Q: What does r2SCAN+rVV10 give for Nd:Hf$_{0.5}$Zr$_{0.5}$O$_{2}$ in the antipolar Pbca phase, 12.5 cation% Nd, with compensating V_O on 3.12% of O sites (zero external stress, random alloy modelled by one Hf$_{14}$Zr$_{14}$Nd$_{4}$O$_{62}$ SQS)?
A: The CN_eff(Nd) is 6.8, the average bond length of Nd is 2.365 Å, the CN_eff(Hf) is 6.6, the average bond length of Hf is 2.127 Å, the CN_eff(Zr) is 6.6 and the average bond length of Zr is 2.145 Å.